Simulation summary

Calculations on Ta2TiN3 in Amm2 with PBEsol yield an energy of formation of -1.40 eV/atom.
With SCAN, we obtain for RbAgS in P63/mmc an energy of formation of -0.79 eV/atom.
With r²SCAN+rVV10, we obtain for Sn3Se4TeS in Cm an energy of formation of -0.40 eV/atom.
Calculations on ordered Al2Te0.5S2.5 in P1 with vdW-DF-cx (remark: doubtful: it includes the strain energy of another functional's geometry) yield an energy of formation of -1.01 eV/atom.
Calculations on ordered HgS0.75Se0.25 in Cm with PBEsol yield an energy of formation of -0.20 eV/atom.
With PBEsol, we obtain for InSb3SeTe5 in R3m (remark: doubtful: it includes the strain energy of another functional's geometry) an energy of formation of -0.19 eV/atom.
Calculations on VPd2Au in P4/mmm with vdW-DF-C09 yield an energy of formation of -0.21 eV/atom.
Calculations on Cs2MnCl5Br in I4mm with PBEsol yield an energy of formation of -1.51 eV/atom.